First-principles data

compound	symmetry	method	result
Pr3Zn11	Immm	r2SCAN	plasma energy ħω_p along a 4.1 eV; ωp (E ∥ b) 2.7 eV; ħω_p,c 3.1 eV
lanthanum palladium silicide (LaPdSi)	I4_1md, #109	r2SCAN	Drude plasma energy 3.1 eV; square root of the mean-square Fermi velocity 0.37 ×10⁶ m/s; logarithmic average phonon frequency ω_log 14 meV; ħω̄_2 18 meV; electron-phonon coupling constant λ times mean square phonon energy 240 meV²; λ-weighted median phonon energy 13 meV
YAgSn intermetallic	P6_3mc, #186	PBEsol+SOC	Drude plasma energy 2.0 eV; square root of the mean-square Fermi velocity 0.50 ×10⁶ m/s; logarithmic average phonon frequency ω_log 13 meV; ħω̄_2 15 meV; electron-phonon coupling constant λ times mean square phonon energy 18 meV²; λ-weighted median phonon energy 12 meV
ScRhSi	Pnma	r2SCAN	plasma energy ħω_p along a 2.1 eV; ωp (E ∥ b) 3.1 eV; ħω_p,c 2.6 eV